PBE gives CsU$_{2}$Bi$_{2}$ in Cmcm a crystallographic density D$_{x}$ of 8.81 g/cm3, a ΔE vs. competing phases of 197 meV atom⁻¹ and a cohesive energy of 3.64 eV atom⁻¹. r2SCAN predicts that Lu$_{3}$Bi$_{2}$Zr$_{3}$O$_{8}$ in P4/mmm has a formation energy from the elements of -3.09 eV atom⁻¹. r²SCAN+rVV10 gives KClF$_{2}$ in P4/mmm a volume of 19.1 Å³/atom. r²SCAN+U predicts that MnTi$_{5}$Sb$_{2}$O$_{16}$ in Pmmm has a net magnetization of 0.00 μB/atom.